| Formula | Space group | System | Method | Remark | Result |
|---|---|---|---|---|---|
| free pair of neutral arsenic and lanthanum atoms | - | lowest-energy state found, separate α and β spatial orbitals | scalar-relativistic r²SCAN | - | Nα − Nβ at R = 0.7 Å 4; Nα − Nβ at R = 0.8 Å 2; Nα − Nβ at R = 0.9 Å 2; Nα − Nβ at R = 1 Å 2; Nα − Nβ at R = 1.1 Å 2; Nα − Nβ at R = 1.2 Å 2 |
| gas-phase electron-impact dissociative ionization e + LaCl₃(NH₃) → LaCl₂(NH₃)⁺ + Cl + 2e | - | - | CCSD(T)//ωB97X-D3(BJ) | not checked against measurements | 0 K thermochemical limit for the reaction 10.73 eV |
| monoclinic ZrO2 | P21/c | Hf migration by the vacancy mechanism, path: the lowest for long-range travel along one line, on Zr's site, paired with a vacancy of Zr, charge -4 | r²SCAN | not checked against measurements | barrier height for migration 2.85 eV |
| Pca2_1 Hf₀.₅Zr₀.₅O₂:(Y,Ge) with 6.25% Y and 3.12% Ge on the cation sublattice and 1.56% charge-compensating V_O on the O sublattice | - | mechanically free, single Zr₁₅Hf₁₄Y₂GeO₆₃ SQS, monodomain, long axis as 1, polarization as 3, sign of P taken from the fluorite reference | GGA-PBEsol | not checked against measurements; functionals disagree widely | d33 -2.0 pm/V; substrate-clamped piezoelectric response d33,f along c -3.59 pm/V |
| gaseous W(OMe)4⁻ | - | doublet, anion of: tetramethoxotungsten | ωB97X-D3(BJ) | - | Hirshfeld charge of the tungsten atom 0.28 e; lowest Hirshfeld charge on a single methoxo ligand -0.36 e; most positive Hirshfeld fragment charge of a methoxo (OCH₃) ligand -0.27 e; integrated spin density on the W atom (Hirshfeld partitioning) 0.84; lowest net spin population on one methoxy moiety from Hirshfeld partitioning 0.01; maximum Hirshfeld α − β electron population of a single OMe ligand 0.07 |
| individual Si atom on the (111) surface of Al | - | - | RPBE | not checked against measurements | energy change on adsorbing an isolated atom on the surface (negative if bound) -3.751 eV |
| TaF₅ + TaF₅ fragmentation channel of gas-phase (TaF₅)2 | - | - | r²SCAN-D4//ωB97X-D3(BJ) | not checked against measurements | D_0 1.13 eV |
| 2L MoS₂ (R-type, AbA BcB → AbA CaC sliding) | - | -1% in-plane biaxial strain, sites labeled bottom to top, uppercase for anions and lowercase for cations | LDA | not checked against measurements | unit-cell parameter frozen at the single-layer value for the imposed strain 3.089 Å; change in the electrostatic potential discontinuity, top-side minus bottom-side vacuum 159.1 mV; magnitude of ΔP_2D/2 on switching (out-of-plane dipole per unit area) 0.704 pC/m; energy barrier to lateral sliding of the layers 18.63 meV per unit cell; activation energy per unit area for layer sliding 2.255 meV/Å^2; maximum interlayer shear stress 649 MPa |
| amorphous SiO2 with 4.1 OH per nm² | - | reaction CF3C2H4SH → C3H4F3S* + H* (by S-H scission, opening one of the surface's Si-O bonds), 1.45 nm² cell | optB88-vdW//r²SCAN+rVV10 | r2SCAN+rVV10 missed its lab check on barriers; a lower path may exist; one patch of a glass that a learned potential made; the slab has a lower form | activation energy Ea referenced to the adsorbed state 1.61 eV; transition-state energy referenced to the reactants at infinite separation 0.66 eV |
| anation of [Fe(H₂O)₆]³⁺ by HS⁻ in aqueous medium to yield [Fe(HS)(H₂O)₅]²⁺ and H₂O | - | ligand, in any protonation state: sulfide | PBE0-D3(BJ)/SMD//B3LYP-D4 with no outer waters | the same calculation in ωB97M-V/SMD missed its lab check; the method's mean absolute error on like measurements is 8.8 log units | binding constant expressed as log10 K at 25 °C 23.6 |
| gas-phase dissociative electron attachment e⁻ + Ru(PhEt)(dmbd) → Ru(dmbd)⁻ + PhEt | - | PhEt: ethylbenzene, dmbd: 2,3-dimethylbutadiene | r²SCAN-D4//ωB97X-D3(BJ) | not checked against measurements | 0 K thermochemical limit for the reaction 2.72 eV |
| reduced-density amorphous InGaZnO₄ (ρ = 5.53 g cm⁻³) | - | In atom (bonded to 5 O; to 6 O without the defect; 2.52 Å from the defect) at an O vacancy (charge 0; the missing O was bonded to 4 In; nearest metals In at 2.0 Å, In at 2.1 Å, In at 2.5 Å, In at 2.5 Å and Ga at 3.5 Å) | r²SCAN | not checked against measurements; a learned potential made the glass; with the core hole its sign may differ | initial-state In 1s core-level shift (CLS) from the mean In binding energy in the defect-free film 0.10 eV; ΔEB(In 1s, initial state) with respect to the same site in the defect-free cell 0.18 eV |
| SiH4 adsorbed on Sc/Si-terminated ScSi(010) (axes c < a < b) | - | - | optB88-vdW//rev-vdW-DF2 | the same calculation in rev-vdW-DF2 missed its lab check on binding energies | harmonic-oscillator adsorption free energy at 10 Pa, 200 °C -0.04 eV; harmonic-oscillator adsorption free energy at 10 Pa, 300 °C 0.19 eV; harmonic-oscillator adsorption free energy at 10 Pa, 400 °C 0.41 eV |
| gas-phase reaction HfCpCl3 + SiH3OH → Hf(OSiH3)CpCl2 + HCl | - | second reactant: a molecular model of a lone silanol, in its smallest model; surface modeled: silica | ωB97X-D3(BJ) | - | ΔSr(T = 298 K, P = 1 bar) -20.5 J/(mol K); zero-point energy difference (products minus reactants) -9.2 kJ/mol |
| scission of surface-bound Ti(NH₃)Br₃ into surface-bound TiBr₃ and NH₃ on the N/Ti termination of TiN(100) | - | - | RPBE//rev-vdW-DF2 | this method puts whole depositions too far uphill | reaction energy at infinite separation of the adsorbed species 0.14 eV |
| alpha-Al2O3 | R-3c | interstitial H, net spin 0 μB at charge +1 and 1 μB at charge 0 | HSE06 + one-dimensional multiphonon theory | one charge is never the lowest (negative U); one vibration describes it poorly; from an extrapolated curve; other routes probably dominate; such values missed their lab check badly, and real capture can be far faster | direct nonradiative multiphonon electron capture cross section at T = 300 K, initial charge state +1 1.4e-18 cm²; direct nonradiative multiphonon electron capture cross section at T = 150 K, initial charge state +1 2.3e-18 cm²; direct nonradiative multiphonon electron capture cross section at T = 450 K, initial charge state +1 2.7e-18 cm²; nonradiative electron capture coefficient at 300 K, direct multiphonon emission, for a center initially in charge state +1 2.7e-11 cm³/s; local Arrhenius activation energy of the electron-capture cross-section σn at about 300 K, trap charge +1 before capture 0.01 eV |
| neutral complex [SnF₄(H₂O)₂] in water | - | octahedral, spin multiplicity 1 | B3LYP-D4/C-PCM with no outer waters | - | length of the O–H bond to the most positive H atom 0.975 Å; zero-point vibrational energy 150.4 kJ/mol; coordination number of Sn 6 |
| Sc-doped polar orthorhombic ZrO₂ (Pca2₁) with Sc on 6.25% of cation sites and charge-compensating vacancies on 1.56% of O sites | - | film orientation (001), biaxial strain +1%, alloy model: one Zr₃₀Sc₂O₆₃ SQS, domain state: single, tensor axes: 1 = long axis, 3 = P direction from the fluorite reference | r²SCAN | not checked against measurements | elastic constant C11 289 GPa; elastic constant C22 365 GPa; elastic constant C33 364 GPa; elastic constant C23 116 GPa; elastic constant C13 84 GPa; elastic constant C12 101 GPa |
| oxidative addition CuCl(g) + CH₄(g) → CuH(CH₃)Cl(g) | - | - | ωB97M-V//ωB97X-D3(BJ) | this method missed its lab check on transition metals' reaction enthalpies; a species has a lower, rearranged form | enthalpy change from reactants to products at 298 K 270.0 kJ/mol; Gibbs free energy change for the reaction at 100 °C and 1 bar 299.1 kJ/mol; Gibbs free energy change for the reaction at 200 °C and 1 bar 307.0 kJ/mol; Gibbs free energy change for the reaction at 300 °C and 1 bar 314.6 kJ/mol; Gibbs free energy change for the reaction at 400 °C and 1 bar 321.8 kJ/mol |
| amorphous InGaO_x (In/Ga = 1/1) | - | In atom (bonded to 5 O; 3.44 Å from the defect) at an O vacancy holding two H (charge 0; as two H on metals; the missing O was bonded to 1 In and 2 Ga; nearest metals Ga at 1.9 Å, Ga at 2.0 Å, In at 2.2 Å, In at 3.2 Å and Ga at 3.2 Å) | HSE06 on r²SCAN geometries | such values missed their lab check, which had only other elements; a learned potential made the glass | indium-115 quadrupolar coupling C_Q -265 MHz |
| amorphous In-Ga-Zn oxide (In:Ga:Zn = 3:1:2) | - | O atom (bonded to 4 In; 3.83 Å from the defect) at interstitial H (charge -1; as H on metal; nearest metals In at 1.7 Å, Ga at 2.9 Å, In at 3.0 Å, In at 3.4 Å and In at 3.4 Å) | r²SCAN | such values missed their lab check; a learned potential made the glass; usually not the lowest form at this charge | electric quadrupole coupling constant C_Q of the O-17 nucleus 2.56 MHz; quadrupolar asymmetry 0.56 |
| amorphous Hf2Si2O5N2 | - | reaction Si-N + HF → Si-F + H-N of one molecule with one Si-N bond, at one 1.7 Å bond picked as typical, with the attacked Si bonded to 2 O and 2 N, and the leaving N to 3 Si at angles of 122° and 123° to the bond | r²SCAN+rVV10 | barely checked against measurements; a learned potential made the glass; other bonds change too; probably about 0.2 eV too low, to judge by coupled cluster on molecules; the search is unsure in glasses with a metal; includes the molecule's move from another atom, where it may react more easily; the attacked bond doesn't fully break; a higher saddle may lie on the way | reaction barrier measured from the molecule's most stable state beside the bond 1.78 eV |
| zinc-blende InAs | F-43m | erbium at the indium position, defect conc. 1E20/cm³, charge 0 | HSE06 (partly with r²SCAN force constants) + T-matrix and Boltzmann transport | the same calculation in r2SCAN missed its lab check | 300 K lattice thermal conductivity with phonon MFPs boundary-limited to 20 nm 2.87 W/m·K; 300 K lattice thermal conductivity with phonon MFPs boundary-limited to 100 nm 5.56 W/m·K; 300 K lattice thermal conductivity with phonon MFPs boundary-limited to 1000 nm 9.77 W/m·K |
| Si(110) surface with all other sites capped by H | - | band of the Si-H stretch of SiH bonded to three Si (2 modes per cell) at the reacting site after the step SiH3Cl(g) → SiH3* + Cl* (at two bonded surface atoms (bare Si and bare Si)), A_cell = 1.3 nm² | r²SCAN+rVV10 | the product may have lower forms | average length of the stretching bonds 1.491 Å; interatomic force constant along the bond axis, from the Cartesian Hessian 16.1 eV/Å² |
| Mo-doped SnO₂ (P42/mnm, 2.08% of Sn sites substituted, 5.7×10²⁰ cm⁻³) | - | periodic neutral impurities, r2SCAN lattice of the undoped host, spin-orbit coupling neglected | LAK on r²SCAN geometries | not checked against measurements | projection of the CBM state onto Mo 0.4 %; Ec(minority spin) − Ec(majority spin) 0.005 eV |
| monoclinic hafnium oxide | P2₁/c | (La(Hf) + Hᵢ) complex, N↑ − N↓ equivalent to 2 μB at q = +2 and 1 μB at q = +1 | HISS | the same atoms are lower as another defect; from an extrapolated curve; such values missed their lab check | Franck–Condon energy EFC in final charge state +2, from the ground-state geometry of initial charge state +1 1.35 eV; electron–phonon coupling strength (Huang–Rhys factor) in charge state +2, from the geometry of charge state +1 44 |
| rutile TiO2 with 2 Al for Ti and 1 O vacancy in 16 formula units | - | lowest arrangement found, (001) film clamped to the lattice of RuO2, space group Cm, the ideal rutile cell's axes a ≤ b | GGA-PBEsol | the same calculation in PBEsol on the r2SCAN+rVV10 structure missed its lab check; the rutile cell can't hold a distortion that may lower it | optical relative permittivity parallel to a 6.39; ε∞ (E ∥ b) 6.39; electronic (ion-clamped) permittivity along c 7.65 |
| oxygen vacancy near the a-SiO₂/a-InGaZnO₄ interface | - | 5.9 Å into the amorphous SiO2 from interface 2, total charge 0, reaction: Si-Si + H2O → Si-OH + H-Si | r²SCAN + transition-state theory with a kT/h prefactor | one path at one site in one model; not checked against measurements | log₁₀ of the forward reaction rate (s⁻¹) including zero-point energy at 125 °C -8.9; log₁₀ of the forward reaction rate (s⁻¹) including zero-point energy at 400 °C 0.2; common logarithm of the zero-point-corrected back-reaction rate in s⁻¹ at 125 °C -9.3; common logarithm of the zero-point-corrected back-reaction rate in s⁻¹ at 400 °C 0.0 |
| aqueous conversion of [Ni(C3H5NO2S)(H2O)3] (octahedral, triplet, ligand bound by 1 amine N, 1 carboxyl O and 1 thiol S) to [Ni(C3H5NO2S)(H2O)2] (square pyramidal, triplet, ligand bound by 1 amine N, 1 carboxyl O and 1 thiol S) | - | balanced by liquid water; ligand, in any protonation state: L-cysteinate | LC-ωPBE-D3(BJ)/SMD//B3LYP-D4 with no outer waters | not checked against measurements | standard Gibbs free energy change at 25 °C 11.8 kJ/mol |
| an isolated pair of neutral Y and Cs atoms | - | lowest electronic state found, relative to the separate atoms | scalar-relativistic ωB97M-V | not checked against measurements | interaction energy at a separation of 0.35 Å 8308.7 eV; interaction energy at a separation of 0.4 Å 5696.1 eV; interaction energy at a separation of 0.45 Å 4083.2 eV; interaction energy at a separation of 0.5 Å 3037.7 eV; interaction energy at a separation of 0.6 Å 1762.7 eV; interaction energy at a separation of 0.7 Å 1038.5 eV |
| zinc-blende indium phosphide | - | phosphorus vacancies, q = +1 | PBEsol (partly with r²SCAN force constants) + T-matrix | not checked against measurements; the defect's scattering is probably a little low; a weak resonance can come from the cell's size; a lower structure may have been missed; this charge state may not be the stable one; rough, as an atom is too loosely held to be harmonic | frequency of resonant phonon scattering 0.86 THz |
| gaseous TaF3Cl⁺ | - | singlet, cation of: chlorotrifluorotantalum | ωB97X-D3(BJ) | - | zero point energy (ZPE) 0.232 eV; smallest harmonic wavenumber 154 cm^-1; highest harmonic frequency ω_max 793 cm^-1 |